According to r²SCAN+rVV10, cubic As3 Lu4 Sb1 (Pm-3m, #221) has a net spin moment of 0.00 μB/atom. According to HSE06+D3, Pb2UO5 (P2/c) has a net spin moment of 0.00 μB/atom. At the r²SCAN+rVV10 level, tetragonal barium scandium tin antimonide (Ba2Sc2SnSb) (P4/nmm, #129) (remark: the magnetic order is undecided) shows a net spin moment of 0.00 μB/atom. At the r²SCAN+rVV10 level, beta-SrCN2 (R-3m, #166) shows a net spin moment of 0.00 μB/atom. According to r²SCAN, MnAu6Al2 (P-62m) has a net spin moment of 0.00 μB/atom. At the HSE06+D3 level, CuHgSeBr (Pmma) shows a net spin moment of 0.00 μB/atom. According to HSE06, monoclinic Au3 Mg2 O6 Sb1 (C2/m, #12) has a net spin moment of 0.00 μB/atom. At the r²SCAN+U+rVV10 level, triclinic B2 Cu3 O6 (P-1, #2) shows a net spin moment of 0.00 μB/atom. At the r²SCAN level, monoclinic Ba6 Ge2 O1 (P2_1/c, #14) shows a net spin moment of 0.00 μB/atom. At the PBEsol level, AgPbRu2O7 (Imma) shows a net spin moment of 0.00 μB/atom. At the r²SCAN level, trigonal N7 O2 Zr8 (P3m1, #156) shows a net spin moment of 0.00 μB/atom. According to PBEsol, orthorhombic Ba-Pt-Au compound Ba2PtAu2 (Cmcm, #63) has a net spin moment of 0.00 μB/atom. At the r²SCAN level, monoclinic cobalt nickel germanide (CoNi2Ge4) (C2/m, #12) shows a net spin moment of 0.00 μB/atom. At the PBEsol level, tetragonal Sb1 Te4 Y4 (I4/m, #87) shows a net spin moment of 0.00 μB/atom. According to r²SCAN, TiNbO3(PO4) (P1) has a net spin moment of 0.00 μB/atom. According to r²SCAN, monoclinic C1 N4 Zr2 (P2_1/c, #14) has a net spin moment of 0.00 μB/atom.